| compound | symmetry | system | method | remark | calculated band gap [eV] | measured |
|---|---|---|---|---|---|---|
| nickel zinc oxide (NiZnO2) | Cm, No. 8 | - | revPBE | not the ground state | 0.00 | - |
| ScHO2 | Cmc21 | at 2 GPa | r2SCAN+D3(BJ) | - | 5.00 | - |
| strontium hafnate | Imma, No. 74 | - | LAK | - | 4.76 | SrHfO3 (cubic perovskite, Pm-3m): band gap = 6.1 eV |
| La2RuAlO6 | C2/m | - | RPBE | - | 0.00 | - |
| tetragonal BiOCl | P4/nmm | -2% uniaxial strain along [001] | r2SCAN+D4 | - | 3.02 | unstrained BiOCl (P4/nmm): band gap = 3.2 eV (indirect) |
| strontium titanium cobalt oxide (Sr2TiCoO6) | P4/mmm, No. 123 | - | TPSS | - | 0.00 | - |
| yttrium cadmium zirconium oxide (Y2CdZrO6) | P21/c, No. 14 | uniaxial [100] strain of +1.5% | HSE06@PBE | - | 3.35 | - |
| ordered WS0.75Se1.25 | P3m1, No. 156 | +1% equibiaxial strain in (0001) | r2SCAN+D3(BJ) | - | 0.59 | - |